When a Mg substitutional on Ni in nickel monoaluminide (NiAl) (Pm-3m, #221) is calculated with r2SCAN (remark: not checked against measurements), the dissolution energy of Mg with elemental bulk Mg and Ni as reference states is 2.13 eV.

We ran r2SCAN+rVV10 on r2SCAN geometries on Cu_i in amorphous SnO2 (q = +2 e, Fermi level in mid-gap, arithmetic mean over the global-minimum sites of the cells) (remark: not checked against measurements; a learned potential made the glass) and found that its dissolution energy relative to bulk Cu is -2.05 eV and its solution energy relative to a free Cu atom is -6.18 eV.

We ran PBEsol on r2SCAN geometries on an extra indium atom in a borosilicate glass with four B to 15 Si atoms (q = +3 e, Fermi level in mid-gap, arithmetic mean over the global-minimum sites of the cells) (remark: not checked against measurements; the glass is a bond-switching model) and found that its dissolution energy relative to bulk In is 7.41 eV and its solution energy relative to a free In atom is 4.69 eV.

We ran PBE0-D3(BJ) on r2SCAN+rVV10 geometries on one Cl2 molecule in hydrogenated amorphous silicon carbonitride (SiCN:H) with 39% H (modelled as Si36N22C28H54) (at one cell's lowest site, centred 2.69 Å from the nearest atom of the undisturbed glass, closest contact Cl to H 2.37 Å) (remark: not checked against measurements; the glass is a bond-switching model; for the intact gas, which may also react with the glass) and found that its E(host + dissolved gas) − E(host) − E(free gas) is -0.35 eV.

When one N2 molecule in hydrogen-free silicon oxycarbide glass with 9 atomic percent carbon (simulated as Si42C10O64) (most stable site in a single supercell, center 3.26 Å from the nearest unperturbed host atom, shortest guest–host distance d(N–O) = 3.16 Å) is calculated with r2SCAN+rVV10 (remark: not checked against measurements; the glass is a bond-switching model; for the intact gas, which may also react with the glass), the E(host + dissolved gas) − E(host) − E(free gas) is -0.31 eV and the change in zero-point energy on dissolution is 0.02 eV.

We ran r2SCAN on the bound Cl–vacancy pair, with the vacancy on the Ti site, in titanium disilicide (TiSi2) (Fddd, #70) (Cl with 4 Ti and 6 Si neighbors, one Si leaving its site to form the antisite Si_Ti, incl. vacancy formation, μ_Cl from HCl consumed and H2 released, μ_Ti from pure Ti) (remark: not checked against measurements) and found that its solution energy without ZPE correction is 5.91 eV and its dissolution energy including zero-point vibrational energy is 5.90 eV.

We ran RPBE on rescaled r2SCAN geometries on vacancy-trapped carbon in molybdenum (Mo) (Im-3m, #229) (C with 5 neighboring Mo, incl. vacancy formation, μ_C from diamond) (remark: not checked against measurements) and found that its solution energy without ZPE correction is 2.53 eV.

When one HF molecule in amorphous phase of SiO2 (most stable site in a single supercell, center 2.78 Å from the nearest unperturbed host atom, shortest guest–host distance d(H–O) = 1.78 Å) is calculated with r2SCAN+rVV10 (remark: not checked against measurements; a learned potential made the glass), the E(host + dissolved gas) − E(host) − E(free gas) is -0.52 eV and the change in zero-point energy on dissolution is 0.07 eV.

We ran RPBE on rescaled r2SCAN geometries on interstitial S in Rh (Fm-3m) (most stable site, S next to 6 Rh, S taken from S2 gas) (remark: not checked against measurements) and found that its solution energy without ZPE correction is 1.29 eV and its solution energy including r2SCAN zero-point energy is 1.35 eV.

We ran PBEsol on r2SCAN geometries on an interstitial Cu atom in organosilicate glass (SiCOH) with one methyl per three Si atoms (q = +2 e, Fermi level in mid-gap, arithmetic mean over the global-minimum sites of the cells) (remark: not checked against measurements; the glass is a bond-switching model) and found that its dissolution energy relative to bulk Cu is 5.61 eV and its solution energy relative to a free Cu atom is 1.54 eV.

We ran r2SCAN on r2SCAN+rVV10 geometries on one NO molecule in hydrogenated amorphous carbon (a-C:H) with 36% H (modelled as C96H54) (at one cell's lowest site, centred 2.25 Å from the nearest atom of the undisturbed glass, closest contact O to H 2.31 Å) (remark: not checked against measurements; the glass is a bond-switching model; the search can miss sites where the gas takes an electron or reacts) and found that its E(host + dissolved gas) − E(host) − E(free gas) is -0.06 eV.

When an Al substitutional on C in molybdenum monocarbide (MoC) (P-6m2, #187) (rich conditions defined by equilibrium with the elemental solids or by vacancy formation energies falling to zero, other intermetallic or compound phases disregarded) is calculated with PBEsol on r2SCAN geometries (remark: not checked against measurements), the heat of solution of bulk aluminum at the Mo-rich limit is 4.99 eV and the heat of solution of bulk aluminum at the C-rich limit is 5.44 eV.

We ran r2SCAN on an interstitial Li solute atom in organically modified silicate glass (SiCOH) with two methyl groups to every three Si (q = +1 e, Fermi level in mid-gap, arithmetic mean over the global-minimum sites of the cells) (remark: not checked against measurements; the glass is a bond-switching model) and found that its dissolution energy relative to bulk Li is -1.51 eV and its solution energy relative to a free Li atom is -3.08 eV.

We ran r2SCAN on an extra Mo atom in amorphous HfAl2O5 (charge +1, Fermi level at mid-gap, mean over cells' lowest sites) (remark: not checked against measurements; a learned potential made the glass; charge or spin leaves the guest in some cells; the glass settled further in some cells) and found that its dissolution energy relative to bulk Mo is 3.36 eV and its solution energy relative to a free Mo atom is -2.25 eV.

When the bound F–vacancy pair, with the vacancy on the Au site, in purple plague (AuAl2) (Fm-3m, #225) (fluorine absorbed from gaseous F2 at a site bordered by 2 Al, counting the cost of creating the vacancy by moving one Au to its elemental phase) is calculated with PBEsol on rescaled r2SCAN geometries (remark: not checked against measurements), the solution energy without ZPE correction is -0.59 eV and the solution energy including r2SCAN zero-point energy is -0.57 eV.

When an Al substitutional on Ti in Ti2CN (I41/amd, #141) (ordered alloy) is calculated with PBEsol on r2SCAN geometries (remark: not checked against measurements), the dissolution energy of Al with elemental bulk Al and Ti as reference states is 2.33 eV.

When one triplet O2 molecule in hydrogenated amorphous silicon (a-Si:H) containing 10% hydrogen (H12Si108 supercell) (most stable site in a single supercell, center 2.51 Å from the nearest unperturbed host atom, shortest guest–host distance d(O–H) = 2.53 Å) is calculated with r2SCAN on r2SCAN+rVV10 geometries (remark: not checked against measurements; a learned potential made the glass; the search can miss sites where the gas takes an electron or reacts; for the intact gas, which may also react with the glass; another electronic state may be lower), the E(host + dissolved gas) − E(host) − E(free gas) is -0.03 eV.

When an extra Rh atom in organosilicate glass (SiCOH) with one methyl group to each Si (charge +1, Fermi level at mid-gap, mean over cells' lowest sites) is calculated with HSE06 on r2SCAN geometries (remark: not checked against measurements; the glass is a bond-switching model), the solution energy relative to a free Rh atom is -1.05 eV.

We ran RPBE on rescaled r2SCAN geometries on the bound F–vacancy pair, with the vacancy on the Al site, in TiAlN2 (I41/amd, #141) (F next to 1 Al and 2 Ti and 4 N, one Ti atom moved from its own site to a site of Al, including the vacancy's formation, F taken from HF with release of H2, removed Al referred to the pure element) (remark: not checked against measurements) and found that its solution energy without ZPE correction is 4.44 eV and its solution energy including r2SCAN zero-point energy is 4.41 eV.

When the C interstitial in trinickel silicide (Ni3Si) (Pm-3m, #221) (minimum-energy position, CN = 6 (C–Ni), via dissociation of CH4 into dissolved C and free H2) is calculated with r2SCAN (remark: not checked against measurements), the solution energy without ZPE correction is 2.89 eV and the dissolution energy including zero-point vibrational energy is 2.36 eV.

We ran PBEsol on r2SCAN geometries on Ti_i in amorphous Ti47N33O20 (inserted into the largest voids, then relaxed, average over sites) (remark: not checked against measurements; a learned potential made the glass) and found that its dissolution energy relative to bulk Ti is -1.22 eV.

We ran PBEsol on rescaled r2SCAN geometries on O trapped at a vacancy of Al in Al3Sc (Pm-3m) (O next to 3 Al and 2 Sc, including the vacancy's formation, O taken from O2 gas, removed Al referred to the pure element) (remark: not checked against measurements) and found that its solution energy without ZPE correction is -1.77 eV and its solution energy including r2SCAN zero-point energy is -1.75 eV.

We ran PBEsol on r2SCAN geometries on an extra Mo atom in fluorosilicate glass (SiOF) with 7% F (charge 0, mean over cells' lowest sites) (remark: not checked against measurements; the glass is a bond-switching model; the glass settled further in some cells) and found that its dissolution energy relative to bulk Mo is 5.73 eV and its solution energy relative to a free Mo atom is -1.39 eV.

We ran PBE0-D3(BJ) on r2SCAN+rVV10 geometries on one CO2 molecule in Si22C22O33H66 supercell representing low-k OSG (SiCOH) with one terminal methyl per Si (most stable site in a single supercell, center 2.13 Å from the nearest unperturbed host atom, shortest guest–host distance d(C–H) = 2.56 Å) (remark: not checked against measurements; the glass is a bond-switching model) and found that its E(host + dissolved gas) − E(host) − E(free gas) is -0.31 eV.

When the C interstitial in ruthenium aluminide (RuAl) (Pm-3m, #221) (energetically preferred site, surrounded by 2 Al and 4 Ru, C chemical potential from diamond) is calculated with PBEsol on rescaled r2SCAN geometries (remark: not checked against measurements), the solution energy without ZPE correction is 1.22 eV.

When Ge on C's site in TaC (Fm-3m) (rich limits set by the pure elements or spontaneous vacancies, ignoring other compounds) is calculated with PBEsol on r2SCAN geometries (remark: not checked against measurements), the heat of solution of bulk germanium at the Ta-rich limit is 3.86 eV and the heat of solution of bulk germanium at the C-rich limit is 4.29 eV.

When one excess Ba atom in organosilicate low-k dielectric (SiCOH) with 1/4 of bridges as CH2 (q = +2 e, Fermi level in mid-gap, arithmetic mean over the global-minimum sites of the cells) is calculated with PBEsol on r2SCAN geometries (remark: not checked against measurements; the glass is a bond-switching model), the dissolution energy relative to bulk Ba is -1.10 eV and the solution energy relative to a free Ba atom is -3.22 eV.

When Bi_i in amorphous SiO2 (q = -1 e, Fermi level in mid-gap, arithmetic mean over the global-minimum sites of the cells) is calculated with PBEsol on r2SCAN geometries (remark: not checked against measurements; a learned potential made the glass), the dissolution energy relative to bulk Bi is 4.74 eV and the solution energy relative to a free Bi atom is 1.84 eV.

When an extra Rh atom in amorphous Ti42C17N41 (relaxed from the largest voids, mean over sites) is calculated with PBEsol on r2SCAN geometries (remark: not checked against measurements; a learned potential made the glass), the dissolution energy relative to bulk Rh is -0.01 eV.

We ran PBE0-D3(BJ) on r2SCAN+rVV10 geometries on one Kr atom in amorphous AlN (at one cell's lowest site, centred 0.79 Å from the nearest atom of the undisturbed glass, closest contact Kr to Al 2.55 Å) (remark: not checked against measurements; a learned potential made the glass; bonds of the glass change) and found that its E(host + dissolved gas) − E(host) − E(free gas) is 3.21 eV.

We ran RPBE on r2SCAN geometries on an extra Au atom in amorphous TiSi (relaxed from the largest voids, mean over sites) (remark: not checked against measurements; a learned potential made the glass) and found that its dissolution energy relative to bulk Au is 0.49 eV.

We ran r2SCAN+rVV10 on r2SCAN geometries on an interstitial Zn solute atom in organically modified silicate glass (SiCOH) with two methyl groups to every three Si (q = +2 e, Fermi level in mid-gap, arithmetic mean over the global-minimum sites of the cells) (remark: not checked against measurements; the glass is a bond-switching model) and found that its dissolution energy relative to bulk Zn is 3.36 eV and its solution energy relative to a free Zn atom is 1.68 eV.